Computed values

According to PET-OMAD-S (machine-learned potential), a neutral Ga-on-P antisite (site 1 of 3) in In5GaP3As3 [Cm] (36-atom cell, from the pure elements) has an E_form of 1.97 eV.

At the r²SCAN level, a neutral Se vacancy in Rb2FeSe2O6 [R-3m] (44-atom cell, from the pure elements) (remark: doubtful) shows an E_form of 1.75 eV.

At the GGA-PBEsol level, a neutral missing O atom (3-fold site) in cesium diuranate [C2/m] (33 atoms per supercell, pure elements as reference) shows an E_form of 5.12 eV.

At the GGA-PBEsol level, a neutral missing Si atom in BaGa2Si2 [Cmcm] (30 atoms per supercell, pure elements as reference) shows an E_form of 1.38 eV.

At the optB88-vdW level, a neutral missing Nb atom (site 4 of 4) in Hf2Nb4CN5 [P3m1] (48 atoms per supercell, pure elements as reference) (remark: doubtful: it includes the strain energy of another functional's geometry) shows an E_form of 2.63 eV.

At the BEEF-vdW level, a neutral missing Sb atom (site 1 of 3) in In2GaAl3Sb6 [P1] (36 atoms per supercell, pure elements as reference) (remark: doubtful: it includes the strain energy of another functional's geometry) shows an E_form of 2.05 eV.

At the MACE-MPA-0+D3(BJ) (machine-learned potential) level, a neutral missing Cs atom (next to 4 F and 2 H) in Cs5HF4 [I4/m] (30 atoms per supercell, pure elements as reference) shows an E_form of 1.88 eV.

According to SevenNet-l3i5+D3(BJ) (machine-learned potential), a neutral missing Zn atom (site 4 of 5) in Cd3Zn5S5Se3 [Cm] (32 atoms per supercell, pure elements as reference) has an E_form of 3.48 eV.

According to rVV10, a neutral missing Rh atom in Ti2Ru3RhAl2 [Pmm2] (32 atoms per supercell, pure elements as reference) (remark: doubtful: it includes the strain energy of another functional's geometry) has an E_form of 2.62 eV.

According to r²SCAN, neutral H in an interstitial position in Cd2SSe [R3m] (48 atoms per supercell, pure elements as reference) has an E_form of 1.88 eV.

According to r²SCAN, a neutral native Pd interstitial in NaPdTl2F6 [I4/mmm] (30 atoms per supercell, pure elements as reference) has an E_form of 1.54 eV.

At the GGA-PBEsol level, a neutral missing In atom (site 2 of 5) in In5Ga2Te5Se2 [P1] (42 atoms per supercell, pure elements as reference) (remark: doubtful) shows an E_form of 0.18 eV.